Task: estimate the PBEsol+D3(BJ) result for K substituting for Ca in CaF2 (Fm-3m) (25% K).
Answer: net spin moment of the cell 1 μB and largest spin moment on one atom 0.114 μB

Q: What does vdW-DF2 give for a neutral In vacancy defect in InAl3P3Sb (R3m, rhombohedral) (32-atom cell) (remark: doubtful: the moment doesn't fit the electron count, so bands are partly filled on this k-mesh)?
A: The net spin moment of the cell is 0.878 μB and the largest spin moment on one atom is 0.493 μB.

Task: estimate the DFT (LDA) result for a neutral As vacancy defect in a sheet of AsSe2 (30-atom cell) (remark: doubtful).
Answer: net spin moment of the cell 0.000 μB and largest spin moment on one atom 0.000 μB

Task: estimate the rev-vdW-DF2 result for a neutral Pd vacancy defect in Pd2OCl2 (I41/amd, tetragonal) (30-atom cell) (remark: doubtful: the moment doesn't fit the electron count, so bands are partly filled on this k-mesh).
Answer: net spin moment of the cell 1.781 μB and largest spin moment on one atom 0.325 μB

Q: What does AK13 give for Ni incorporated on the Zn sublattice in stannite-type Cu2ZnSiTe4 (1 in 4) (remark: doubtful: the moment doesn't fit the electron count, so bands are partly filled on this k-mesh)?
A: The net spin moment of the cell is 1.333 μB and the largest spin moment on one atom is 0.862 μB.

Task: estimate the DFT (r2SCAN) result for a neutral H interstitial in CsCl2 (I4/mmm, tetragonal) (30-atom cell).
Answer: net spin moment of the cell 1 μB

Q: What does r²SCAN+rVV10 give for Sn incorporated on the Bi sublattice in K2ScBiTe4 (P2/m, monoclinic) (1 in 4) (remark: doubtful: the moment doesn't fit the electron count, so bands are partly filled on this k-mesh)?
A: The net spin moment of the cell is 0.660 μB and the largest spin moment on one atom is 0.101 μB.

Q: What does DFT (LDA) give for S substituting for Cl in Cs2OsO2Cl4 (I4/mmm) (25% S)?
A: The net spin moment of the cell is 1 μB and the largest spin moment on one atom is 0.336 μB.

Task: estimate the DFT (r2SCAN) result for a neutral F vacancy defect (next to 1 V) in Rb2VF4 (I4/mmm, tetragonal) (28-atom cell).
Answer: net spin moment of the cell 1 μB and largest spin moment on one atom 2.512 μB

Task: estimate the DFT (r2SCAN) result for Hg incorporated on the Ag sublattice in AgCNS (Pnnm, orthorhombic) (1 in 8).
Answer: net spin moment of the cell 1 μB and largest spin moment on one atom 0.253 μB

Q: What does DFT (r2SCAN) give for a neutral As vacancy defect (site 2 of 7) in In7AlPAs7 (Pmm2, orthorhombic) (32-atom cell) (remark: doubtful)?
A: The net spin moment of the cell is 0.406 μB and the largest spin moment on one atom is 0.046 μB.

Q: What does vdW-DF-cx give for Sn incorporated on the Al sublattice in SrAlNbO5 (C2/c, monoclinic) (1 in 4)?
A: The net spin moment of the cell is 0.925 μB and the largest spin moment on one atom is 0.195 μB.

Task: estimate the LDA+U result for neutral antisite Mn on the Mg sublattice in Mg3MnN3 (P3, trigonal) (42-atom cell).
Answer: net spin moment of the cell 5.001 μB and largest spin moment on one atom 4.218 μB

Q: What does BEEF-vdW give for Si incorporated on the Zn sublattice in LiNbO3-type ZnTiO3 (1 in 8)?
A: The net spin moment of the cell is 2 μB and the largest spin moment on one atom is 0.306 μB.

Task: estimate the BEEF-vdW result for W incorporated on the Ta sublattice in KTaO3 (Pm-3m, cubic) (1 in 8) (remark: doubtful).
Answer: net spin moment of the cell 0.332 μB and largest spin moment on one atom 0.078 μB

Q: What does PBEsol+U give for Cu incorporated on the Si sublattice in thortveitite (Sc2Si2O7) (C2/m, monoclinic) (16.7% Cu)?
A: The net spin moment of the cell is 3 μB and the largest spin moment on one atom is 0.996 μB.

Q: What does r²SCAN+D3(BJ)-ATM give for N incorporated on the O sublattice in CdGeTeO6 (P312, trigonal) (1 in 18)?
A: The net spin moment of the cell is 1 μB and the largest spin moment on one atom is 0.735 μB.

Task: estimate the r²SCAN+rVV10 result for Se incorporated on the Ni sublattice in Ni2GeO4 (Fd-3m, cubic) (25% Se) (remark: doubtful: the cell's symmetry or starting geometry may have kept it from a lower structure).
Answer: net spin moment of the cell 4 μB and largest spin moment on one atom 1.636 μB

Q: What does optPBE-vdW give for Cl incorporated on the S sublattice (site 7 of 7) in Sn2Pt2S7Se (Pm, monoclinic) (1 in 14)?
A: The net spin moment of the cell is 1 μB and the largest spin moment on one atom is 0.391 μB.

Task: estimate the DFT (PBEsol) result for Ru incorporated on the Zn sublattice in Cu2ZnSnS4 (I-4, tetragonal) (1 in 5) (remark: doubtful).
Answer: net spin moment of the cell 0.302 μB and largest spin moment on one atom 0.131 μB

Q: What does DFT (r2SCAN) give for Sb incorporated on the Mo sublattice in Ni2Mo3O8 (P63mc, hexagonal) (1 in 6) (remark: doubtful)?
A: The net spin moment of the cell is 7 μB.

Q: What does DFT (PBEsol) give for a neutral In vacancy defect in Mg2CuInSe4 (Cm, monoclinic) (32-atom cell) (remark: doubtful: the moment doesn't fit the electron count, so bands are partly filled on this k-mesh)?
A: The net spin moment of the cell is 0.722 μB and the largest spin moment on one atom is 0.089 μB.

Task: estimate the DFT (r2SCAN) result for Y incorporated on the Mg sublattice in antifluorite Mg2C (1 in 32) (remark: doubtful: the moment doesn't fit the electron count, so bands are partly filled on this k-mesh).
Answer: net spin moment of the cell 0.778 μB and largest spin moment on one atom 0.024 μB

Q: What does DFT (PBEsol) give for Cu incorporated on the Ag sublattice in SrAgCrSe3 (P21/m, monoclinic) (1 in 4)?
A: The net spin moment of the cell is 12 μB and the largest spin moment on one atom is 2.912 μB.

Task: estimate the DFT (PBEsol) result for Cu incorporated on the Cd sublattice (site 2 of 2) in MgHgCdTe3 (P3m1, trigonal) (16.7% Cu) (remark: doubtful).
Answer: net spin moment of the cell 0.236 μB and largest spin moment on one atom 0.042 μB

Task: estimate the HSE06+D3(BJ) result for N incorporated on the S sublattice in TiPtSTe3 (P3m1, trigonal) (1 in 4).
Answer: net spin moment of the cell 0.000 μB and largest spin moment on one atom 0.000 μB

Q: What does DFT (PBEsol) give for Nb substituting for Ti in K2TiAs2 (Ibam) (1 in 6)?
A: The net spin moment of the cell is 0.998 μB and the largest spin moment on one atom is 0.281 μB.

Q: What does OFR2 give for Ga substituting for Ge (site 2 of 2) in Ge2ZrTiO6 (R3m) (1 in 6)?
A: The net spin moment of the cell is 1 μB and the largest spin moment on one atom is 0.403 μB.

Q: What does DFT (PBEsol) give for a neutral Ru-on-Ca antisite in Ca6RuO8 (I4/mmm) (30-atom cell)?
A: The net spin moment of the cell is 3.999 μB and the largest spin moment on one atom is 1.115 μB.

Task: estimate the DFT (r2SCAN) result for Cr incorporated on the Al sublattice in AlSb (1 in 16).
Answer: net spin moment of the cell 3 μB and largest spin moment on one atom 3.585 μB

Q: What does DFT (r2SCAN) give for Sc incorporated on the Ni sublattice in L12 MnNi3 (Pm-3m, cubic) (1 in 24) (remark: doubtful)?
A: The net spin moment of the cell is 42.72 μB.

Q: What does DFT (r2SCAN) give for Ni substituting for Al in AgAlSiS4 (I-4) (1 in 5)?
A: The net spin moment of the cell is 3 μB and the largest spin moment on one atom is 1.460 μB.